First-principles data

crystal & space group & case & method & median mean free path of heat carriers [nm] & median speed of heat-carrying phonons [km s⁻¹] & median relaxation time of heat-carrying phonons [ps] \\
\hline
KCuHfSe2S & Cmcm & calculated at 300 K & r2SCAN & 15 & 2.2 & 7.3 \\
ordered SrSe0.2S0.8 & C2/m & calculated at 300 K & r2SCAN+rVV10 & 47 & 2.5 & 18 \\